Computed values

According to GGA-PBE, CrLa2O6 in I-42m, no. 121 (-1.5% biaxial strain in the (001) plane) has a lattice constant a of 4.234 Å, a lattice constant c of 15.86 Å, a density of 4.974 g/cm³, a mean distance to the nearest neighbour of 1.993 Å, a shortest distance from La to its first shell of neighbours of 2.420 Å and a longest distance from La to its first shell of neighbours of 2.458 Å.
At the r2SCAN meta-GGA level, Ti4Si3Ge in Fmmm, no. 69 shows a lattice constant a of 7.290 Å, a lattice constant b of 7.585 Å, a lattice constant c of 8.594 Å, a density of 4.869 g/cm³ and a mean distance to the nearest neighbour of 2.630 Å.
According to GGA-PBEsol, AgNaClBr in R3m, no. 160 has a lattice constant a of 4.057 Å, a lattice constant c of 19.12 Å, a density of 4.502 g/cm³, a mean distance to the nearest neighbour of 2.790 Å, a shortest distance from Na to its first shell of neighbours of 2.789 Å and a longest distance from Na to its first shell of neighbours of 2.963 Å.
At the rev-vdW-DF2 level, Mo2S2TeSe in P3m1, no. 156 shows a lattice constant a of 3.290 Å, a lattice constant c of 25.72 Å, a density of 6.371 g/cm³, a mean distance to the nearest neighbour of 2.493 Å, a shortest distance from Te to its first shell of neighbours of 2.715 Å and a longest distance from Te to its first shell of neighbours of 2.716 Å.